Simulation summary

formula & space group & case & functional & remark & result \\
\hline
VGaO2 & R-3m & - & MACE-MPA-0 (machine-learned potential) & doubtful: it relaxed to a cell whose proportions differ from the given one's by over 8% & min. optical phonon freq. at Γ (imag. as negative) 41.83 1/cm \\
MgLaCu & P4/nmm & - & PBEsol & without LO-TO splitting & ω_max(Γ) 300 1/cm \\
L12 PtNi3 & Pm-3m & +1% biaxial strain in the (110) plane & PET-OMat-S (machine-learned potential) & without LO-TO splitting & ω_max(Γ) 251 1/cm \\
Ga2AlPAs2 & P3m1 & +1.5% biaxial strain in the (0001) plane, other dimensions held & OFR2 & - & theoretical energy gap 1.13 eV \\